DFT results

Compound  Symmetry  System  observed  Functional  Remark  Result
AlGa₃Ni₄  Im-3m  -  -  DFT (r2SCAN)  -  mass density 8.24 g/cm³; crystal binding energy relative to isolated atoms 4.28 eV atom⁻¹; total density of states (TDOS) at E_F 0.408 per eV per atom
LiN₄Ti₃  Pm-3m  -  -  DFT (r2SCAN)  -  B_0 272 GPa
(110) beta1-NiZn surface  P4/mmm  spin polarization neglected  -  DFT (r2SCAN)  -  surface energy 1.9 J/m²
MgHfF6  Fm-3m  -  -  DD-r²SCANH with spin-orbit coupling  -  energy by which the lowest direct gap exceeds the band gap with the DD-r2SCANH functional 0.00 eV
NbRuSn  F-43m  -  -  isotropic Eliashberg theory in r²SCAN  -  superconducting transition temperature from isotropic Eliashberg theory 17.1 K
(100) As₈BeCd₂Zn surface  P1  -  -  r²SCAN+rVV10  -  surface energy 0.5 J/m²
N₆ScY₅  C2/m  -  -  derived from AMSET without the carriers' screening of phonons (r²SCAN's bands fitted to HSE06's, with spin-orbit coupling), and from the phonons' Boltzmann equation (r²SCAN)  -  peak p-type ZT at 900 K with the lattice thermal conductivity scaled from 300 K 0.52
(210) InNaSb₄ surface  F222  -  -  r²SCAN+rVV10  may be polar  surface energy 0.5 J/m²
AlB₆Mg  Cmce  -  -  DFT (r2SCAN)  -  shear modulus of elasticity 115 GPa; Young's modulus (Y) 274 GPa
BiPdPr₄Te₃  R3m  -  -  r²SCAN+rVV10  -  mean interband contribution to Im ε between 800 and 2500 nm 6.3; average C_abs/V of a small sphere in water (λ = 700–1350 nm) 18.1 μm² per μm³; average C_abs/V of a small sphere in water (λ = 400–700 nm) 13.3 μm² per μm³
Mg3B5C  Cmmm  -  -  DFT (r2SCAN)  -  E_form -0.2 eV atom⁻¹
FePtSb5As  C2/m  -  -  DFT (r2SCAN)  -  cell volume per atom 24 A^3/atom
BaCaPH  R3m  -  -  r²SCAN+rVV10  -  magnetic moment 0.0 Bohr magnetons per atom
beta-MnS  F-43m  -  formation enthalpy = -47.6 kcal/mol (β, sphalerite, 298 K)  r²SCAN+rVV10  -  E_form -1.1 eV atom⁻¹
Ca₂O₆ScTa  P2₁/m  -  -  DFT (r2SCAN)  -  shear modulus of elasticity 97 GPa; Young's modulus (Y) 243 GPa
Hf₂N  P-3m1  -  -  DFT-PBEsol  -  mass density 13.50 g/cm³; E_compound − E_competing phases 16 meV/atom; total density of states (TDOS) at E_F 0.89 per eV per atom
Te₂YZr  R-3m  -  -  DFT (r2SCAN)  -  solar absorptance of a flat surface 41 %; daylight transmittance at a film thickness of 10 nm 62 %; plasmonic figure of merit −ε′/ε″ at 532 nm 0.61; spectral reflectance at 532 nm 45 %
HfN₃V  P6₃/mmc  -  -  DFT (r2SCAN)  -  maximum local magnetic moment 0.08 μB; J_s 0.02 T; abs((N_↑ − N_↓)/(N_↑ + N_↓)) at E_F 25 %
AsMn₂Te  P-6m2  double counting: fixed, bands: r2scan, kelvin: 600  -  r²SCAN+DMFT at 600 K with a fixed double counting, paramagnetic, with an assumed rate for phonons  -  electrical resistivity at 600 K from dynamical mean-field theory 207 μΩ-cm; Seebeck coefficient S of the paramagnetic phase at T = 600 K from DMFT 2 uV/K
orthorhombic PdSe₂  -  gap: HSE06, wavelength: 365, period: 100, width: 30, height: 150  -  r²SCAN, with independent particles  -  refractive index n of the film at 365 nm 2.61; Im(ñ) of the film at 365 nm 2.11
CSi  R-3m  -  CSi (3C, F-43m): formation enthalpy = -62.7 kJ/mol, or -0.325 eV/atom (298 K)  DFT (r2SCAN)  -  E_form -0.2 eV atom⁻¹
β′-MoO₃  -  wavelength: 355, thickness: 2000, diameter: 50, bias: 3, gap: HSE06, bands: semilocal  -  a photodiode's simulation (drift-diffusion, with HSE06's gap and AMSET on r²SCAN's bands)  -  photodiode 3 dB bandwidth 2.57 GHz; quantum efficiency η at λ = 355 nm 100 %; η × f_3dB 2.56 GHz; saturation current density J_sat 981.0 A/cm²
CuInMn₂Te₄  I-42m  -  -  a learned potential, at 300 K with vibrations, on a structure that the potential relaxed and DFT didn't  -  vibrationally corrected equilibrium volume at 300 K (machine learning interatomic potential) 30.91 A^3/atom
GeO₆TeZn  P4₂nm  temperature: 300, grain: 20  -  Boltzmann equation in PET-MAD, on a structure that the potential relaxed and DFT didn't  -  proportion of lattice thermal conductivity due to interband phonon tunnelling at 300 K (Boltzmann transport, machine-learned interatomic potential) 2.78 %; 4-phonon scattering normalised by total scattering for heat-transporting modes at 300 K (phonon Boltzmann equation, MLFF) 4.5 %; Λ_50 at 300 K (phonon BTE, MLIP) 59.5 nm; κ_lat (a axis, 300 K, MLIP-BTE) 14.58 W/mK; MLIP-based phonon thermal conductivity in the b direction at 300 K from Boltzmann transport theory 14.58 W/mK; lattice contribution to the c-axis thermal conductivity at 300 K from Boltzmann transport theory with a machine learning potential (MLP) 16.45 W/mK